With HSE06 on r²SCAN geometries, we obtain for Cu substituting for In at the P core of a 30° Shockley partial in cubic indium phosphide (space group F-43m, cubic) (Burgers vector 1/6⟨112⟩, line along ⟨110⟩, glide plane (111), core structure: glide set, with its core atoms paired along the line, one defect per 16.7 Å of line) (remark: the same calculation in r2SCAN missed its lab check in Si; includes the potential of a charged line, which depends on the cell) a binding energy to the dislocation (positive if they attract, Fermi level 0.55 eV above the valence band) of 0.70 eV and a binding energy to the dislocation (positive if they attract, Fermi level 1.29 eV above the valence band) of 0.48 eV.
Calculations on Mg_Si at an a-type edge threading dislocation in hexagonal silicon carbide (space group P6_3mc, hexagonal) (4H, Burgers vector b = 1/3⟨11-20⟩, dislocation line ∥ [0001], (1-100) glide plane, most stable core found, one defect every 10.1 Å along the dislocation) with HSE06 on r²SCAN geometries (remark: the same calculation in r2SCAN missed its lab check in Si; may not be converged with the cell's size; a better reconstructed core would probably bind less) yield a binding energy to the dislocation (positive if they attract, Fermi level 0.97 eV above the valence band) of 4.63 eV and a binding energy to the dislocation (positive if they attract, Fermi level 1.89 eV above the valence band) of 2.98 eV.
Calculations on Mn substituting for Ga at the Ga-core Lomer edge dislocation in cubic gallium arsenide (space group F-43m, cubic) (Burgers vector 1/2⟨110⟩, line along ⟨110⟩, glide plane (001), core structure: 5/7 ring, one defect per 16.0 Å of line) with DFT (r2SCAN) (remark: this method missed its lab check in Si; may be much too strong, as the cell's other dislocations add to the shear; the clean dislocation would itself be charged; includes the potential of a charged line, which depends on the cell; the crystal between the cell's cores is strongly sheared) yield a binding energy to the dislocation (positive if they attract, charge -1) of 0.26 eV.
Calculations on H interstitial at the 1/2⟨111⟩ 71° mixed dislocation in cubic tantalum (space group Im-3m, cubic) (slip vector 1/2⟨111⟩ on (110), line sense along ⟨111⟩, one defect per 8.5 Å of dislocation length) with RPBE on PBEsol geometries (remark: the same calculation in r2SCAN missed its lab check) yield a binding energy to the dislocation (positive if they attract) of 0.16 eV.
Calculations on Ru_Nb at the 71° mixed 1/2⟨111⟩ dislocation in cubic niobium (space group Im-3m, cubic) (slip vector 1/2⟨111⟩ on (110), line sense along ⟨111⟩, one defect per 8.5 Å of dislocation length) with r²SCAN on PBEsol geometries (remark: this method missed its lab check in other metals) yield a binding energy to the dislocation (positive if they attract) of 0.16 eV.
With DFT (r2SCAN), we obtain for B on Ga's site at the threading edge (a-type) dislocation in GaN (space group P63mc) (Burgers vector 1/3⟨11-20⟩, line along [0001], glide plane (1-100), core structure: 5/7 ring, one defect per 10.4 Å of line) (remark: this method missed its lab check in Si) a binding energy to the dislocation (positive if they attract, charge 0) of 2.74 eV.
With HSE06 on r²SCAN geometries, we obtain for Ge-site Pd at a perfect (undissociated) screw dislocation in cubic germanium (space group Fd-3m, cubic) (Burgers vector 1/2⟨110⟩, line along ⟨110⟩, core structure: glide set, reconstructed with a double period, one defect per 16.1 Å of line) (remark: the same calculation in r2SCAN missed its lab check in Si; an electronic state is unsure) a binding energy to the dislocation (positive if they attract, Fermi level 0.17 eV above the valence band) of 1.56 eV and a binding energy to the dislocation (positive if they attract, Fermi level 0.42 eV above the valence band) of 1.56 eV.
Calculations on S on C's site at the 90° Shockley partial in C (space group Fd-3m) (Burgers vector 1/6⟨112⟩, line along ⟨110⟩, glide plane (111), core structure: glide set, with the double-period reconstruction, one defect per 10.1 Å of line) with HSE06 on r²SCAN geometries (remark: the same calculation in r2SCAN missed its lab check in Si) yield a binding energy to the dislocation (positive if they attract, Fermi level 0.01 eV above the valence band) of 1.73 eV and a binding energy to the dislocation (positive if they attract, Fermi level 4.81 eV above the valence band) of 6.52 eV.